Computed values

[DFT-HSE06] Zr6In2N [Fm-3m, No. 225], (111) surface plane, slab thickness = 15.4 Å: density of states N(E) averaged over approximately EF ± 0.2 eV = 0.905 states/eV per atom
[DFT-r2SCAN] epsilon-nickel nitride, (11-20) surface plane, slab thickness = 4.5 Å: density of states N(E) averaged over approximately EF ± 0.2 eV = 0.975 states/eV per atom
[PBE0] YScO3 (yttrium scandate) [R3, No. 146]: computed widest band gap in the vicinity of the Fermi level = 6.843 eV, computed E_LUMO − E_HOMO = 6.843 eV; vs lab value: YScO3 (phase not stated): band gap = 5.8 eV (film, co-sputtered on Ge)
[DFT-r2SCAN] NbVO5 [P21/m, No. 11], (010) surface plane, slab thickness = 9.2 Å: surface energy per unit area = 0.79 J/m2